Simulation summary

## SnIn2Ag2 in P4/mbm, (101) surface, 7.6 Å film
r²SCAN results
vacuum work function: 4.1 eV

## HfIr8 in I4/mmm, (110) surface, 11.6 Å film
r²SCAN results
vacuum work function: 5.2 eV

## SnPd5Se2, neutral antisite Se on the Sn sublattice (SeSn) in a sheet, 32-atom cell
r2SCAN+D3(BJ) results
vacuum work function: 4.9 eV

## Pd3Te2 in R32, (0001) surface, 7.9 Å film
r2SCAN+rVV10 results
vacuum work function: 5.2 eV

## Au7Ag5 in C2/m, (010) surface, 13.0 Å film
HSE06 results
vacuum work function: 4.6 eV

## Sn2VSe6 in R-3, 2D sheet, 2 layers
r2SCAN+rVV10 results
remark: doubtful
vacuum work function: 5.9 eV

## WTa3Se8 in Cm, 2D sheet, 2 layers
rVV10 results
vacuum work function: 5.4 eV

## TiNb3CN3 in R3m, (11-20) surface, 4.6 Å film
r²SCAN results
vacuum work function: 3.7 eV

## InCuPtMg in F-43m, (110) surface, 11.2 Å film
r2SCAN-L results
vacuum work function: 4.1 eV

## MnMo2V6 in C2/m, (010) surface, 6.4 Å film
HSE06 results
vacuum work function: 5.0 eV

## GaO in P4_12_12, (001) surface, 11.2 Å film
r²SCAN results
vacuum work function: 5.4 eV

## Sn3TaS6Se2, neutral vacant Sn site (VSn) (next to 6 S) in a sheet, 36-atom cell
r²SCAN results
remark: doubtful
vacuum work function: 6.4 eV

## CuPt2 in Cmcm, (001) surface, 9.7 Å film
WC results
vacuum work function: 5.5 eV

## PdGeS3, Fe replacing Pd (FePd) in a sheet, 1 in 4
PBEsol results
vacuum work function: 5.1 eV

## PtRu in P4/nmm, (110) surface, 7.6 Å film
r2SCAN+D3(BJ)-ATM results
vacuum work function: 5.3 eV

## CeOsSi3 in I4mm, (100) surface, 8.3 Å film
HSE06 results
vacuum work function: 4.3 eV

## Ag2LaCa2Ge2, (11-20)-oriented film, about 11 Å thick (on the ordered crystal's own axes), with Au for the outermost Ag
PBEsol results
vacuum work function: 3.3 eV

## MoNb in P4/nmm, (100) surface, 4.5 Å film
HSEsol results
vacuum work function: 4.5 eV

## RhLa2Se in R-3m, (11-20) surface, 8.2 Å film
HSE06 results
vacuum work function: 2.9 eV

## MnCo5Ga6 in Immm, (001) surface, 18.0 Å film
PBEsol results
vacuum work function: 4.8 eV

## Rh2YB2C in I4/mmm, (100) surface, 7.5 Å film
HSEsol results
remark: doubtful
vacuum work function: 4.3 eV

## InZr2N in R-3m, (11-20) surface, 9.8 Å film
vdW-DF3-opt2 results
vacuum work function: 3.6 eV

## TaPt2S3Se3 in Cm, sheet, 2 layers
r2SCAN+D3(BJ) results
remark: doubtful
vacuum work function: 4.7 eV

## AgCo2Ru in P3m1, (11-20) surface, 7.9 Å film
HSE06 results
vacuum work function: 4.1 eV

## Ga2Ta3N in P4_132, (001) surface, 5.2 Å film
r²SCAN results
vacuum work function: 3.8 eV

## Re4YSi2 in P4_2/mnm, (001) surface, 8.2 Å film
SG4 results
vacuum work function: 4.5 eV

## YTaGe in P4/nmm, (100) surface, 6.0 Å film
HSEsol+SOC results
vacuum work function: 3.9 eV

## LiRuO3 in R3c, (11-20) surface, 7.5 Å film
PBEsol results
vacuum work function: 5.6 eV

## IrIn2 in Fm-3m, (110) surface, 11.2 Å film
r²SCAN results
vacuum work function: 4.4 eV

## Ga2Sn2Bi in I4/mmm, (100) surface, 7.7 Å film
PBEsol results
vacuum work function: 4.1 eV

## Pt2Sc3 in P-3m1, (10-10) surface, 15.7 Å film
LDA results
vacuum work function: 4.0 eV

## Au3Sb2 in Ibam, (010) surface, 17.0 Å film
LDA results
vacuum work function: 4.6 eV